Computed values

In-Ga-Zn oxide (amorphous, 1:3:6 metal atomic ratio), O atom (neighbours Ga at 1.82 Å (which has 4 O), Ga at 1.84 Å (4 O), Zn at 2.12 Å (4 O); 2.24 Å from the defect) at an O vacancy (charge +2; the missing O was bonded to 1 Ga and 3 Zn; nearest metals Zn at 1.9 Å, Zn at 2.4 Å, Ga at 2.8 Å, Zn at 3.0 Å and Zn at 3.1 Å), 1 eV broadening, energy scale calibrated to ZnO's measured peak | r²SCAN with half a core hole (remark: not checked against measurements; a learned potential made the glass) | peak cross-section of the O K-edge absorption (1st of 2 peaks): 0.97 Mb | peak cross-section of the O K-edge absorption (2nd of 2 peaks): 1.17 Mb
am-InGaZnO4, O atom (of a hydroxyl; neighbours Zn at 2.00 Å (which has 4 O), Zn at 2.03 Å (4 O), Zn at 2.04 Å (4 O); H at 0.978 Å; 0.98 Å from the defect) at interstitial H (charge +1; as a hydroxyl; nearest metals Zn at 2.3 Å, Zn at 2.6 Å, Zn at 2.6 Å, Zn at 2.7 Å and Ga at 2.8 Å), 1 eV broadening, energy scale calibrated to ZnO's measured peak | r²SCAN with a full core hole (remark: not checked against measurements; a learned potential made the glass) | peak cross-section of the O K-edge absorption (1st of 2 peaks): 1.53 Mb | peak cross-section of the O K-edge absorption (2nd of 2 peaks): 0.38 Mb
am-Ga2O3, O atom (of a hydroxyl; neighbours Ga at 1.88 Å (which has 4 O), Ga at 2.08 Å (5 O); H at 0.977 Å; 0.98 Å from the defect) at interstitial H (charge +1; as a hydroxyl; nearest metals Ga at 2.4 Å, Ga at 2.5 Å, Ga at 2.5 Å, Ga at 2.7 Å and Ga at 2.8 Å), 1 eV broadening, energy scale calibrated to ZnO's measured peak | LAK with a full core hole on r²SCAN geometries (remark: not checked against measurements; a learned potential made the glass) | peak cross-section of the O K-edge absorption (the only peak): 1.27 Mb
amorphous In-Ga-Zn oxide (In:Ga:Zn = 1:1:4), O atom (neighbours Ga at 1.84 Å (which has 3 O), Zn at 1.96 Å (4 O), In at 2.07 Å (6 O); 3.0 Å from the defect) at an O vacancy (charge 0; the missing O was bonded to 1 Ga and 2 Zn; nearest metals Zn at 1.5 Å, Ga at 1.6 Å, Zn at 1.8 Å, Zn at 3.4 Å and In at 3.6 Å), 1 eV broadening, energy scale calibrated to ZnO's measured peak | r²SCAN with half a core hole (remark: not checked against measurements; a learned potential made the glass) | peak cross-section of the O K-edge absorption (1st of 2 peaks): 0.82 Mb | peak cross-section of the O K-edge absorption (2nd of 2 peaks): 0.88 Mb
amorphous In-Ga-Zn oxide (In:Ga:Zn = 1:1:2), O atom (neighbours Ga at 1.86 Å (which has 4 O), Zn at 1.93 Å (4 O), Zn at 1.98 Å (4 O), Zn at 2.27 Å (4 O); 2.73 Å from the defect) at an O vacancy (charge 0; the missing O was bonded to 1 Ga and 2 Zn; nearest metals Ga at 1.5 Å, Zn at 1.6 Å, Zn at 1.7 Å, Zn at 3.2 Å and Ga at 3.3 Å), 1 eV broadening, energy scale calibrated to ZnO's measured peak | LAK with a full core hole on r²SCAN geometries (remark: not checked against measurements; a learned potential made the glass) | peak cross-section of the O K-edge absorption (1st of 2 peaks): 1.17 Mb | peak cross-section of the O K-edge absorption (2nd of 2 peaks): 0.35 Mb
amorphous In-Ga-Zn oxide (In:Ga:Zn = 10:1:1), O atom (neighbours Zn at 1.99 Å (which has 4 O), Zn at 2.07 Å (5 O), In at 2.13 Å (4 O), In at 2.16 Å (4 O); 2.43 Å from the defect) at an O vacancy (charge 0; the missing O was bonded to 4 In; nearest metals In at 2.0 Å, In at 2.0 Å, In at 2.5 Å, In at 3.0 Å and Zn at 3.4 Å), 1 eV broadening, energy scale calibrated to ZnO's measured peak | r²SCAN with half a core hole (remark: not checked against measurements; a learned potential made the glass; it may ionize in a larger cell) | peak cross-section of the O K-edge absorption (1st of 3 peaks): 1.11 Mb | peak cross-section of the O K-edge absorption (2nd of 3 peaks): 0.60 Mb | peak cross-section of the O K-edge absorption (3rd of 3 peaks): 0.64 Mb
indium zinc oxide (amorphous, 1 In per 3 Zn), O atom (neighbours Zn at 1.97 Å (which has 4 O), Zn at 1.99 Å (4 O), Zn at 2.01 Å (5 O), Zn at 2.02 Å (4 O)), defect-free, quenched sample 3, 1 eV broadening, energy scale calibrated to ZnO's measured peak | LAK with a full core hole on r²SCAN geometries (remark: not checked against measurements; a learned potential made the glass) | peak cross-section of the O K-edge absorption (1st of 4 peaks): 0.84 Mb | peak cross-section of the O K-edge absorption (2nd of 4 peaks): 0.95 Mb | peak cross-section of the O K-edge absorption (3rd of 4 peaks): 0.55 Mb | peak cross-section of the O K-edge absorption (4th of 4 peaks): 0.38 Mb
indium zinc oxide (amorphous, 1 In per 1 Zn), O atom (neighbours Zn at 1.90 Å (which has 4 O), Zn at 1.96 Å (4 O), In at 2.18 Å (5 O), In at 2.44 Å (6 O); 1.56 Å from the defect) at an O vacancy (charge +2; the missing O was bonded to 3 In and 2 Zn; nearest metals In at 2.0 Å, In at 2.4 Å, Zn at 2.5 Å, Zn at 2.7 Å and In at 2.7 Å), 1 eV broadening, energy scale calibrated to ZnO's measured peak | LAK with a full core hole on r²SCAN geometries (remark: not checked against measurements; a learned potential made the glass) | peak cross-section of the O K-edge absorption (1st of 2 peaks): 1.04 Mb | peak cross-section of the O K-edge absorption (2nd of 2 peaks): 0.74 Mb
amorphous In-Ga-Zn oxide (In:Ga:Zn = 1:2:1), O atom (neighbours Zn at 1.89 Å (which has 4 O), Ga at 1.90 Å (5 O), In at 2.26 Å (6 O), In at 2.29 Å (6 O)), defect-free, quenched sample 2, rearranged to a lower form, 1 eV broadening, energy scale calibrated to ZnO's measured peak | LAK with a full core hole on r²SCAN geometries (remark: not checked against measurements; a learned potential made the glass) | peak cross-section of the O K-edge absorption (1st of 3 peaks): 0.98 Mb | peak cross-section of the O K-edge absorption (2nd of 3 peaks): 0.67 Mb | peak cross-section of the O K-edge absorption (3rd of 3 peaks): 0.59 Mb
amorphous In-Ga-Zn oxide (In:Ga:Zn = 3:1:2), O atom (neighbours In at 2.08 Å (which has 6 O), In at 2.10 Å (5 O), In at 2.10 Å (5 O)), defect-free, quenched sample 4, 1 eV broadening, energy scale calibrated to ZnO's measured peak | LAK with a full core hole on r²SCAN geometries (remark: not checked against measurements; a learned potential made the glass) | peak cross-section of the O K-edge absorption (1st of 3 peaks): 0.73 Mb | peak cross-section of the O K-edge absorption (2nd of 3 peaks): 0.56 Mb | peak cross-section of the O K-edge absorption (3rd of 3 peaks): 0.81 Mb
am-In2O3, O atom (neighbours In at 2.12 Å (which has 4 O), In at 2.14 Å (5 O), In at 2.17 Å (6 O)), defect-free, quenched sample 3, 1 eV broadening, energy scale calibrated to ZnO's measured peak | r²SCAN with half a core hole (remark: not checked against measurements; a learned potential made the glass) | peak cross-section of the O K-edge absorption (1st of 4 peaks): 0.92 Mb | peak cross-section of the O K-edge absorption (2nd of 4 peaks): 0.96 Mb | peak cross-section of the O K-edge absorption (3rd of 4 peaks): 0.89 Mb | peak cross-section of the O K-edge absorption (4th of 4 peaks): 0.38 Mb
indium gallium oxide (amorphous, 3 In per 1 Ga), O atom (of a hydroxyl; neighbours In at 2.19 Å (which has 6 O), In at 2.29 Å (6 O), In at 2.33 Å (6 O); H at 0.992 Å; 0.99 Å from the defect) at interstitial H (charge +1; as a hydroxyl; nearest metals In at 2.7 Å, In at 2.8 Å, In at 2.8 Å, In at 3.0 Å and In at 3.0 Å), 1 eV broadening, energy scale calibrated to ZnO's measured peak | LAK with a full core hole on r²SCAN geometries (remark: not checked against measurements; a learned potential made the glass; includes a lasting rearrangement of the glass) | peak cross-section of the O K-edge absorption (1st of 2 peaks): 0.63 Mb | peak cross-section of the O K-edge absorption (2nd of 2 peaks): 1.52 Mb